Calculated properties

GGA-PBEsol run on Mg3BN3 (P4/mmm), -1% biaxial strain in the (001) plane finished: strong-absorption edge at α = 10 × 10⁴ cm⁻¹ = 3.301 eV, reflectivity at 589 nm = 15.95 %, index of refraction at 589 nm = 2.324, imaginary refractive index (589 nm) = 0.110, index of refraction at 193 nm = 2.509, imaginary refractive index (193 nm) = 0.995
SevenNet-l3i5 (machine-learned potential) run on Ni3Si4 (#12), (010) in-plane biaxial strain of +1.2% finished: strain energy = 1.738 meV per atom, average in-plane stress (σxx + σyy)/2 (tensile > 0) = 1.788 GPa
WC run on InMnVF6 (#149) finished: highest spin moment of any atom = 4.399 Bohr magnetons
HSE06 hybrid DFT run on SrCd2YTe4 (#65) (remark: doubtful: it includes the strain energy of another functional's geometry) finished: energy relative to the ordered P2/m structure = -69.65 meV per atom